Computed values

[BEEF-vdW] AgCo2Hf (P4/mmm, no. 123): elastic constant C12 = 95.04 GPa, elastic constant C13 = 127.9 GPa, elastic constant C33 = 217.4 GPa, elastic constant C44 = 109.8 GPa, highest spin magnetic moment among all atomic sites = 0.597 Bohr magnetons, Hill-averaged Poisson ratio = 0.281